GaAu2Mg (P63/mmc, hexagonal), structure optimized with r2SCAN
functional: LAK + Boltzmann transport with a constant mean free path
remark: the same calculation in r2SCAN missed its lab check; so anisotropic that a polycrystal's value can lie far from the mean
apparent carrier concentration from the magnitude of the mean Hall coefficient at 295 K: 1.92 ×10²² cm⁻³
Hall mobility μ_H at 295 K per nanometer of mean free path: 2.30 cm²/Vs

CrB-type AlZr (Cmcm, orthorhombic), r2SCAN cell and atomic positions, with b > c > a
functional: PBEsol + Boltzmann transport with a constant mean free path
remark: the same calculation in r2SCAN missed its lab check; so anisotropic that a polycrystal's value can lie far from the mean
apparent carrier concentration from the magnitude of the mean Hall coefficient at 295 K: 1.26 ×10²² cm⁻³
Hall mobility μ_H at 295 K per nanometer of mean free path: 3.79 cm²/Vs

LiBi (P4/mmm), r2SCAN structure
functional: r2SCAN + Boltzmann transport with a constant mean free path
remark: this method missed its lab check; so anisotropic that a polycrystal's value can lie far from the mean
apparent carrier concentration from the magnitude of the mean Hall coefficient at 295 K: 7.23 ×10²² cm⁻³
Hall mobility μ_H at 295 K per nanometer of mean free path: 0.855 cm²/Vs

Al2Zr3 (P42/mnm, tetragonal), structure optimized with r2SCAN
functional: PBEsol + Boltzmann transport with a constant mean free path
remark: the same calculation in r2SCAN missed its lab check; so anisotropic that a polycrystal's value can lie far from the mean
apparent carrier concentration from the magnitude of the mean Hall coefficient at 295 K: 3.73 ×10²² cm⁻³
Hall mobility μ_H at 295 K per nanometer of mean free path: 0.964 cm²/Vs